Task: estimate the DD-r2SCAN + one-dimensional multiphonon theory with HSE06 coupling result for substitutional Ag on the Si site (AgSi) in 3C-SiC (spin-polarized, total moment 3 μB at charge state 0 and 2 μB at charge state -1) (remark: the spin is unsure; from an extrapolated curve; such values missed their lab check badly, and real capture can be far faster).
Answer: electron capture cross section by direct multiphonon emission at 300 K for the defect in charge state 0 3.8e-17 cm²

Task: estimate the DD-PBE0 on HSE06 geometries result for substitutional vanadium on the In site in bixbyite In2O3 (charge +1, spin 1/2, on the In site with 6 O at a mean 2.19 Å, about C2 symmetry, nucleus: O with 1 V at 1.88 Å and 3 In at 2.26 to 2.38 Å, 1.88 Å from the atom with the most spin, mean of 2 alike).
Answer: isotropic part of the ¹⁷O hyperfine tensor 4.95 MHz, ¹⁷O anisotropic HFCC A_aniso (A∥ = A_iso + 2A_aniso) -2.38 MHz, ¹⁷O NQCC -2.38 MHz and spin density integrated over the atom's Voronoi cell -0.025 electrons

Task: estimate the r2SCAN+rVV10 result for the band of the Si-O stretch of OH bonded to Si (mixed with the motion of the slab's own bonds; bend of OH bonded to Si; 2 modes per cell) at the reacting site before the step O-SiMe3* + GaMe3 → O-GaMe2* + SiMe4 (earlier: SiMe3(NMe2) binds at O-H and loses NMe2 as HNMe2) on α-cristobalite SiO2(101) with 4.9 single silanols per nm² (1.6 nm² cell) (remark: such values missed their lab check in r2SCAN+rVV10).
Answer: lowest harmonic normal-mode frequency within the band 952 cm^-1 and harmonic wavenumber of the highest mode in the band 979 cm^-1

Q: What does r2SCAN-D4/SMD//B3LYP-D4 give for the aqueous oxidation of the Si-H bond of Si(OH)3-H by H2O2 with HCl (3 further explicit waters, etchant at 1 mol/L, its parts already together, multistep oxidation) (remark: this method missed its lab check)?
A: The G_rel of the reactant complex (RC) at 25 °C, with the infinitely separated reactants set to zero is 10.5 kJ mol⁻¹, the G_rel of the 1st TS (Si–O formation with 2-fold H transfer, 25 °C, separated reactants as reference) is 56.4 kJ mol⁻¹, the G_rel of the intermediate (adduct, 25 °C, separated reactants as reference) is 42.1 kJ mol⁻¹, the Gibbs energy of the second transition state relative to the separated reactants, H–O forms, Si–H breaks, O–O breaks and 2 H transfers, 25 °C is 63.8 kJ mol⁻¹ and the G(product complex) − G(separated reactants) at 25 °C is -448.4 kJ mol⁻¹.

Task: estimate the r2SCAN on HSE06 geometries result for the Ca-Li pair (CaAl–LiAl) in Al1 N1 (charge 0, spin 1/2, about C1 symmetry, nucleus: N with 4 Al at 1.86 to 1.90 Å, 2.84 Å from the atom with the most spin).
Answer: CQ(¹⁴N) 0.19 MHz and spin density integrated over the atom's Voronoi cell 0.028 electrons

Q: What does r2SCAN+rVV10//rev-vdW-DF2 give for bond cleavage in HCOOH* to yield COOH* and H* on Mo(321) with an acetylacetonate adlayer of 1.8 ligands nm⁻² (1.67 nm² cell, acac: acetylacetonate) (remark: not checked against measurements; the layer has a lower arrangement that the search missed)?
A: The reaction energy E_rxn, non-interacting separate adsorbates is -0.95 eV.

Task: estimate the TASK on r2SCAN geometries result for InSb (F-43m) at a substitutional S doping level of 2.3×10²⁰ cm⁻³ (Sb-site dopant fraction x = 1.56%) (regular array of uncharged dopant atoms, r2SCAN+rVV10-optimized cell of the undoped host, spin-orbit effects omitted) (remark: the same calculation in HSE06 missed its lab check; the Fermi level is uncertain; the sampled k-points may miss some valleys).
Answer: EF − EV 1.280 eV and shift of the absorption edge to higher energy 0.941 eV

Task: estimate the DFT (LDA) result for a 180°-rotated stack of monolayer MgBr2 on monolayer GaSe sliding from AbbA BaC registry to AbbA CbA registry (stacking listed bottom to top, anions in uppercase, layers strained to a common in-plane lattice constant) (remark: not checked against measurements; the LDA lacks long-range dispersion).
Answer: interlayer binding energy (in AbbA CbA stacking) 7.59 meV/Å²

Q: What does optB88-vdW//rev-vdW-DF2 give for the reaction CH3CCHC* → CH2CCHC* + H* on Al/Ru-terminated RuAl(110) (remark: not checked against measurements)?
A: The reaction energy E_rxn, non-interacting separate adsorbates is -0.11 eV.

Task: estimate the PBEsol on r2SCAN geometries result for Cr migration by the interstitial mechanism in Zr (P63/mmc) (remark: the same calculation in r2SCAN missed its lab check).
Answer: height of the highest saddle point above the substitutional configuration of the diffusing atom 0.84 eV

Task: estimate the hybrid DFT (HSE06) result for a near-interface C dangling bond (three C–Si back bonds) in polar-face 4H-SiC/SiO2 after Br addition (1.0 Å into the 4H-SiC from its (000-1) carbon-face interface with SiO2 (interface 2)) (remark: one site in one model; the site was built around H, so may be tight; a lower structure may be missing; not checked against measurements).
Answer: reaction energy ΔE for passivation with Br2 molecules as the atom reservoir (ΔE < 0 if exothermic, EF at midgap in 4H-SiC) 0.58 eV and passivation ΔE (exothermic negative) for reaction with HBr giving off 1/2 H2, Fermi level at gap center of 4H-SiC 1.12 eV

Q: What does LC-ωPBE-D3(BJ)/SMD//B3LYP-D4 give for H2O2-mediated Si–O bond scission in the SiO2 model cluster SiF3-OSi(OH)3 in water without cleavage of the etchant's O–O bond (1 M etchant, 3 more waters treated explicitly, associative channel) (remark: this method missed its lab check; the change with temperature is unreliable)?
A: The base-10 logarithm of the per-bond Eyring rate in s⁻¹ at 80 °C and an etchant concentration of 1 mol L⁻¹ is 2.2.